Simulation summary

Crystal  Symmetry  Theory  Calculated VBM–CBM gap [eV]
Pt3Te2  C2/c  HSE06 hybrid DFT  0.0
Ba6Se3SCl2  C2/m  r²SCAN+rVV10  0.0
Cm2Ta2O7Cl2  C2/m  HSE06 hybrid DFT  4.5
KCeCuTe4  P4/nmm  HSE06 hybrid DFT  0.0
Sc2Mg2CuAu2Zn  P-4m2  r2SCAN meta-GGA  0.0
ordered Cs0.5Rb0.5TlCl4  I-4  HSE06 hybrid DFT  3.9
RbAuSe2  P4/mbm  r²SCAN+rVV10  1.1
Li3YS3  R-3  HSE06 hybrid DFT  4.0